Computed values

SnPt2S2TeSe3, 2D slab; MACE-MPA-0+D3(BJ) (machine-learned potential); ΔE_mix vs. isostructural 2D SnPt2S2Se4 and 2D SnPt2S2Te4 4.746 meV per atom